Relaxed structures from a DFT study of interstitial C near the interface of nitrided SiO2 on the polar faces of 4H-SiC

They can include metastable forms and reference structures, such as a clean host or a free molecule. Learned potentials proposed many of the starting structures, and made any amorphous part.

A periodic cell (C167H6N26O124Si244, charge -3, net moment 1 μB), relaxed in HSE06:
567
Lattice="10.6704 11.089 0 -11.524 11.089 0 -0.4669 -0.38 26.8402" pbc="T T T"
C -3.527 11.725 0.563
C 7.556 11.811 0.573
C 6.404 6.877 0.671
C 3.327 7.294 0.691
C 0.22 7.933 0.685
C -9.54 13.11 0.738
C 1.592 13.158 0.733
C 2.853 18.377 0.721
C -0.233 19.029 0.72
C -0.983 2.942 0.844
C -4.764 6.516 0.784
C -1.423 14.021 0.81
N -4.457 14.551 0.787
N -7.392 15.273 0.844
C 1.236 5.052 0.884
N -2.718 8.761 0.918
N 8.398 8.849 0.94
N -5.697 9.543 0.904
N 5.386 9.683 0.915
N -0.552 10.961 0.923
N 10.536 10.975 0.94
N -6.541 12.415 0.949
C 0.762 16.148 0.891
N -1.849 5.819 1.046
N -8.664 10.23 0.979
N 2.448 10.266 0.977
N 4.565 12.512 0.965
N 6.659 14.711 1.012
N 3.752 15.389 1.009
N -2.311 16.908 1.02
Si -6.078 7.847 1.32
Si 5.067 7.93 1.269
Si 2.019 8.539 1.335
Si -1.041 9.272 1.307
Si -3.99 9.982 1.276
Si 7.097 10.029 1.281
Si -1.806 12.211 1.324
Si 9.298 12.228 1.339
Si -4.86 12.943 1.347
Si -1.484 20.392 1.335
Si 0.769 3.329 1.443
Si 3.031 5.479 1.39
Si -3.046 7.065 1.433
Si -6.974 10.74 1.389
Si 4.129 10.803 1.403
Si -9.964 11.408 1.389
Si 1.147 11.412 1.381
Si 6.247 13.006 1.379
Si -7.796 13.654 1.353
Si 3.316 13.698 1.395
Si 0.304 14.419 1.439
Si -2.866 15.218 1.389
Si -3.516 18.186 1.414
Si 1.547 19.63 1.364
Si -2.324 4.139 1.466
Si -0.139 6.235 1.475
Si 5.405 15.872 1.468
Si 2.494 16.61 1.452
Si -0.636 17.329 1.489
C -6.112 7.767 3.231
C 4.987 7.811 3.213
C 1.994 8.5 3.239
C -0.973 9.233 3.224
C -3.974 10.018 3.205
C 7.124 10.045 3.216
C -1.85 12.217 3.229
C 9.253 12.225 3.244
C -4.823 12.937 3.238
C -1.393 20.332 3.248
C 0.745 3.334 3.314
C -2.272 4.09 3.332
C 2.904 5.555 3.276
C -0.115 6.285 3.331
C -3.122 7.052 3.307
C -6.964 10.72 3.276
C 4.125 10.758 3.289
C -9.949 11.462 3.281
C 1.141 11.473 3.272
C 6.276 12.953 3.271
C -7.817 13.677 3.256
C 3.269 13.692 3.289
C 0.299 14.422 3.307
C -2.738 15.168 3.272
C 5.419 15.921 3.332
C 2.439 16.655 3.319
C -0.568 17.373 3.34
C -3.542 18.166 3.303
C 1.557 19.579 3.26
C -5.671 15.923 3.421
Si 0.301 1.607 3.898
Si 2.47 3.836 3.903
Si -0.545 4.56 3.931
Si -3.546 5.328 3.941
Si 4.626 6.05 3.864
Si 1.615 6.774 3.89
Si -1.402 7.532 3.912
Si -4.403 8.295 3.877
Si 6.689 8.299 3.864
Si -7.398 9.002 3.884
Si 3.715 9.01 3.872
Si 0.723 9.733 3.877
Si -2.265 10.483 3.85
Si 8.832 10.486 3.863
Si -5.255 11.234 3.881
Si 5.842 11.233 3.896
Si -8.237 11.969 3.897
Si 2.847 11.967 3.913
Si -0.143 12.693 3.893
Si -3.142 13.446 3.879
Si 7.977 13.442 3.908
Si -6.091 14.238 3.855
Si 4.989 14.181 3.916
Si 2.004 14.922 3.926
Si -1.023 15.643 3.906
Si -4.028 16.419 3.892
Si 4.142 17.151 3.925
Si 1.14 17.872 3.923
Si -1.856 18.631 3.921
Si 0.29 20.829 3.897
C 0.298 1.609 5.794
C 2.45 3.838 5.8
C -0.55 4.57 5.814
C -3.546 5.324 5.822
C 4.56 6.09 5.798
C 1.586 6.791 5.794
C -1.412 7.536 5.802
C -4.408 8.279 5.787
C 6.69 8.287 5.786
C -7.393 9 5.792
C 3.702 9.017 5.788
C 0.722 9.737 5.78
C -2.266 10.477 5.762
C 8.833 10.482 5.774
C -5.252 11.221 5.788
C 5.843 11.232 5.802
C -8.239 11.961 5.797
C 2.853 11.971 5.808
C -0.136 12.696 5.788
C -3.122 13.441 5.784
C 7.981 13.441 5.803
C -6.101 14.16 5.789
C 4.998 14.184 5.806
C 2.009 14.926 5.812
C -0.989 15.654 5.799
C -3.946 16.426 5.812
C 4.145 17.151 5.812
C 1.151 17.878 5.814
C -1.836 18.633 5.812
C 0.299 20.826 5.796
Si 0.744 3.339 6.404
Si -2.264 4.085 6.409
Si 2.885 5.572 6.404
Si -0.123 6.305 6.403
Si -3.12 7.05 6.421
Si -6.109 7.784 6.424
Si 4.985 7.784 6.412
Si 2.007 8.512 6.415
Si -0.983 9.259 6.408
Si -3.974 10 6.404
Si 7.123 9.995 6.409
Si -6.96 10.732 6.41
Si 4.134 10.732 6.415
Si -9.942 11.461 6.4
Si 1.145 11.46 6.398
Si -1.848 12.203 6.387
Si 9.262 12.198 6.398
Si 6.275 12.949 6.423
Si -4.833 12.953 6.406
Si -7.789 13.691 6.403
Si 3.291 13.693 6.416
Si 0.293 14.426 6.403
Si -2.706 15.181 6.399
Si -5.676 15.918 6.352
Si 5.419 15.913 6.428
Si 2.438 16.653 6.42
Si -0.569 17.39 6.406
Si -3.549 18.136 6.415
Si 1.574 19.601 6.428
Si -1.41 20.347 6.417
C -1.409 1.106 8.282
C 0.736 3.339 8.295
C -2.271 4.091 8.286
C -5.252 4.823 8.319
C 2.875 5.564 8.296
C -0.133 6.311 8.288
C -3.117 7.046 8.318
C -6.107 7.778 8.319
C 4.99 7.784 8.317
C -9.095 8.51 8.331
C 2.003 8.512 8.323
C -0.981 9.261 8.308
C -3.973 9.995 8.305
C 7.124 9.998 8.311
C -6.96 10.728 8.315
C 4.136 10.731 8.319
C -9.941 11.456 8.286
C 1.153 11.454 8.283
C -1.839 12.193 8.274
C -4.819 12.95 8.308
C 6.277 12.954 8.316
C -7.795 13.694 8.293
C 3.303 13.696 8.298
C 0.304 14.427 8.293
C -2.7 15.176 8.282
C -5.679 15.913 8.289
C 2.447 16.652 8.302
C -0.565 17.396 8.291
C -3.546 18.139 8.32
C -1.407 20.352 8.316
Si -1.002 2.839 8.861
Si -3.967 3.594 8.935
Si 1.167 5.098 8.883
Si -1.827 5.807 8.927
Si -4.826 6.548 8.943
Si 3.289 7.278 8.949
Si 0.292 8.022 8.945
Si -2.686 8.775 8.935
Si 8.408 8.772 8.938
Si -5.679 9.498 8.943
Si 5.418 9.495 8.945
Si 2.427 10.234 8.95
Si -11.641 10.985 8.933
Si -0.548 10.985 8.928
Si -3.542 11.722 8.927
Si 7.558 11.719 8.933
Si -6.528 12.46 8.931
Si 4.567 12.456 8.938
Si -9.487 13.17 8.883
Si 1.603 13.168 8.882
Si -1.439 13.927 8.859
Si -4.402 14.688 8.918
Si -7.375 15.42 8.931
Si 3.714 15.418 8.949
Si 0.731 16.185 8.886
Si -2.264 16.893 8.925
Si -5.256 17.632 8.929
Si -0.14 19.109 8.949
Si -7.812 7.28 8.957
Si -8.669 10.237 8.952
C -1.011 2.836 10.713
C 1.166 5.11 10.749
C -9.477 13.157 10.748
C 1.618 13.157 10.746
C -1.44 13.924 10.712
C -3.959 3.6 10.831
C -1.823 5.803 10.833
C -4.821 6.546 10.841
C -2.683 8.781 10.832
C -5.684 9.485 10.847
C -11.632 10.994 10.842
C -0.537 10.993 10.837
C -3.537 11.723 10.829
C 7.561 11.725 10.833
C -6.532 12.456 10.832
C 4.565 12.457 10.836
C -4.388 14.688 10.824
C 0.738 16.198 10.751
C -2.253 16.89 10.833
C -5.25 17.634 10.837
C -3.11 19.871 10.837
C -7.818 7.27 10.866
C 3.279 7.271 10.863
C 0.279 8.019 10.859
C 5.413 9.486 10.851
C -8.674 10.229 10.867
C 2.422 10.229 10.866
C -7.376 15.42 10.853
C 3.72 15.419 10.86
C -0.149 19.107 10.862
Si 0.734 3.336 11.136
Si 0.303 14.424 11.135
Si -1.388 1.146 11.431
Si -2.229 4.065 11.429
Si -3.105 7.05 11.429
Si -3.979 10.002 11.447
Si -1.817 12.234 11.428
Si -4.825 12.966 11.431
Si 6.273 12.964 11.435
Si -2.662 15.153 11.427
Si -3.536 18.137 11.428
Si -5.231 4.824 11.476
Si 2.847 5.542 11.485
Si -0.117 6.277 11.483
Si -6.111 7.753 11.49
Si 4.986 7.751 11.488
Si -9.114 8.496 11.483
Si 1.985 8.494 11.482
Si -0.979 9.283 11.469
Si 7.118 10.001 11.451
Si -6.958 10.729 11.457
Si 4.139 10.726 11.458
Si -9.933 11.486 11.498
Si 1.162 11.484 11.496
Si -7.818 13.693 11.454
Si 3.277 13.69 11.457
Si -5.659 15.913 11.471
Si 2.416 16.631 11.488
Si -0.55 17.365 11.483
Si -1.408 20.372 11.472
C 0.736 3.329 12.861
C 0.308 14.418 12.861
C -1.369 1.173 13.331
C -2.191 4.051 13.347
C -3.095 7.061 13.296
C -3.988 10.012 13.335
C 7.109 10.012 13.339
C -1.796 12.262 13.329
C -4.84 12.976 13.305
C 6.257 12.976 13.306
C -2.62 15.139 13.349
C -3.524 18.15 13.296
C -5.188 4.834 13.394
C 2.826 5.503 13.43
C -0.124 6.252 13.439
C -6.128 7.722 13.414
C 4.968 7.721 13.416
C -9.129 8.485 13.37
C 1.968 8.484 13.371
C -0.983 9.315 13.381
C -6.96 10.714 13.35
C 4.136 10.713 13.351
C -7.834 13.704 13.368
C 3.261 13.704 13.368
C -5.616 15.922 13.393
C 2.398 16.592 13.429
C -0.554 17.341 13.441
C -1.412 20.405 13.386
C -9.931 11.508 13.491
C 1.165 11.508 13.488
Si 0.359 1.842 13.884
Si -2.689 2.361 13.914
Si 2.212 3.737 13.877
Si -0.371 4.383 13.886
Si -3.425 5.333 13.916
Si -1.414 7.584 13.947
Si -7.413 8.984 13.924
Si 3.683 8.982 13.926
Si -2.294 10.557 13.936
Si 8.802 10.559 13.941
Si -5.268 11.254 13.939
Si 5.828 11.253 13.939
Si -0.069 12.93 13.882
Si -3.118 13.448 13.917
Si 1.783 14.826 13.877
Si -0.801 15.471 13.886
Si -3.855 16.422 13.917
Si -4.395 8.266 13.961
Si 6.7 8.265 13.963
Si -8.187 11.982 14.002
Si 2.908 11.98 13.999
Si -6.101 14.22 13.988
Si 4.996 14.22 13.985
Si -1.846 18.673 13.951
Si -6.544 5.962 14.053
Si 4.554 5.959 14.058
Si 1.569 6.733 14.088
Si -10.378 9.745 14.063
Si 0.721 9.744 14.063
Si 1.14 17.823 14.082
C 0.733 3.301 15.174
C 0.306 14.388 15.173
H -4.378 8.261 15.442
H 6.718 8.261 15.443
O -3.112 5.451 15.527
O -7.609 8.941 15.547
O 3.485 8.943 15.549
O -3.548 16.545 15.529
O -2.709 2.2 15.554
O -2.55 10.743 15.569
O 8.546 10.751 15.576
O -7.878 12.065 15.625
O 3.216 12.066 15.623
O -3.133 13.281 15.556
O 4.554 5.669 15.7
N -1.574 7.775 15.658
N -5.223 11.507 15.682
N 5.874 11.509 15.681
N 4.95 14.199 15.748
O 4.128 16.764 15.695
N -2.009 18.867 15.665
N 0.742 9.432 15.809
N -6.145 14.198 15.752
N 0.315 20.517 15.807
N 1.637 6.8 15.87
N 1.211 17.887 15.863
Si -3.602 11.847 16.185
Si 7.493 11.858 16.185
H 0.716 3.274 16.262
Si -8.963 8.442 16.285
Si 2.133 8.442 16.293
Si -6.464 12.562 16.292
Si 4.632 12.561 16.284
H 0.289 14.359 16.261
Si -2.083 6.321 16.421
Si -2.519 17.41 16.427
O -0.717 5.452 16.715
Si -0.609 8.775 16.688
Si -6.496 15.585 16.745
Si 4.599 15.588 16.734
O -1.148 16.536 16.698
Si -1.035 19.865 16.691
Si 0.627 6.268 17.206
Si 0.195 17.351 17.184
O -4.955 5.182 17.703
O -2.86 6.782 17.728
O 0.044 7.7 17.722
O -5.378 16.279 17.706
O -0.388 18.777 17.719
O -8.513 8.448 17.813
O 2.591 8.448 17.82
O -1.332 9.69 17.806
O -3.603 11.956 17.762
O 7.479 11.99 17.761
O 3.517 15.022 17.845
O -3.277 17.854 17.751
O -1.73 20.789 17.817
O -6.602 12.605 17.906
O 4.485 12.609 17.899
O -7.559 15.016 17.867
Si -4.197 6.358 18.511
Si -4.619 17.438 18.535
O 1.178 5.664 18.624
O 0.741 16.753 18.612
O -5.118 7.681 18.668
O 6.002 7.683 18.703
O 0.323 0.65 18.803
O -0.118 11.72 18.78
Si -7.489 13.669 18.789
Si 3.579 13.67 18.754
O 2.097 13.067 18.938
O -8.979 13.073 18.962
Si -1.07 10.467 19.196
Si -1.481 21.573 19.206
O -5.047 10.339 19.312
O 6.052 10.352 19.298
Si -3.885 11.478 19.273
Si 7.213 11.49 19.267
Si 2.492 8.846 19.37
Si -8.613 8.857 19.358
O -8.996 10.424 19.399
O 2.1 10.417 19.401
Si -9.776 11.834 19.577
Si 1.305 11.82 19.552
Si -5.536 8.837 19.728
Si 5.572 8.852 19.742
O 8.602 10.864 19.741
O -2.503 10.841 19.767
O -3.618 5.835 19.912
O -4.057 16.897 19.939
O -7.126 8.761 19.966
O 3.983 8.776 19.972
Si 0.264 17.466 20.038
O -0.907 6.212 20.147
Si 0.742 6.34 20.089
O 1.476 7.815 20.102
O -4.074 12.826 20.128
O 7.007 12.827 20.142
O -1.368 17.288 20.117
O 1.02 18.924 20.082
O 4.19 13.86 20.225
O -6.869 13.838 20.252
O -0.354 9.817 20.529
O -0.795 20.923 20.557
Si -2.26 5.532 20.749
O -2.171 3.904 20.823
Si -2.703 16.604 20.781
O -2.592 14.977 20.89
O -4.837 8.435 21.115
O 6.278 8.506 21.14
O 0.966 11.98 21.136
O -10.11 11.971 21.161
Si -3.172 2.735 21.334
O 1.249 5.606 21.426
Si -3.605 13.788 21.36
O 0.764 16.764 21.413
Si -10.89 10.703 21.835
Si 0.212 10.689 21.806
Si -6.395 13.668 21.805
Si 4.699 13.701 21.752
O -4.971 14.456 21.912
O 6.113 14.484 21.873
O 7.587 10.574 22.093
O -2.534 6.125 22.211
O -3.499 10.403 22.168
O -6.019 12.119 22.169
O 5.002 12.175 22.197
O -2.907 17.237 22.235
O -2.423 1.923 22.515
Si -4.492 9.183 22.494
Si 6.695 9.292 22.475
O -2.871 12.9 22.498
O -1.004 11.127 22.736
O 3.561 14.23 22.748
O -0.582 0.085 22.757
O -9.846 9.93 22.797
O 1.273 9.953 22.767
O -7.53 14.082 22.81
Si -2.553 11.396 23.011
Si 8.544 11.495 23.003
Si 0.864 16.866 23.023
Si 1.392 5.65 23.068
O -5.818 9.754 23.195
O 7.608 8.331 23.347
O 5.401 9.835 23.256
O -3.76 8.141 23.441
Si -3.343 6.597 23.505
O 2.236 6.983 23.463
Si -6.233 11.28 23.537
O 1.418 15.452 23.537
Si -3.728 17.83 23.486
O 1.919 17.997 23.469
O 1.936 4.271 23.606
Si 4.866 11.314 23.568
O -5.131 17.11 23.646
O -4.675 5.696 23.706
O -0.066 5.978 23.745
O -0.513 17.191 23.783
O 3.309 11.248 23.894
O -7.792 11.278 23.876
Si 2.769 14.757 24.046
O 4.027 5.178 24.168
Si -9.073 10.366 24.172
Si 2 10.358 24.168
Si -8.073 14.719 24.236
O 8.163 11.144 24.549
O -2.849 11.054 24.577
O -6.51 7.314 24.683
O 4.562 7.601 24.685
Si -5.793 5.87 24.849
Si 5.199 6.08 24.762
O -2.409 6.531 24.792
Si -8.104 7.525 24.808
Si 2.953 7.555 24.783
O -5.331 11.789 24.789
O 5.69 11.962 24.818
O 3.784 15.774 24.78
O -2.863 17.694 24.823
O -8.549 9.048 24.925
O 2.396 9.055 24.979
Si -0.93 6.004 25.096
O -10.051 11.187 25.139
O 1.055 11.275 25.092
O -9.016 13.609 25.075
O 2.241 13.636 25.08
Si -1.408 17.14 25.137
O -0.458 13.313 25.224
O -0.154 2.066 25.252
O -3.225 13.384 25.329
O -6.72 14.283 25.33
O -2.874 2.382 25.397
O -1.148 4.446 25.523
Si -3.892 11.885 25.531
Si 7.156 11.964 25.543
O -1.604 15.561 25.479
Si 1.366 1.632 25.691
Si 1 12.772 25.695
Si -1.805 13.993 25.839
Si -1.396 2.893 25.868
O 2.563 6.721 26.132
O -0.285 7.112 26.135
O -4.993 5.884 26.241
O 2.131 17.802 26.15
O -0.709 18.217 26.165
C -5.86 16.698 26.424
H 0.802 4.657 26.634
H 0.335 15.775 26.642
Si -6.287 14.99 26.724
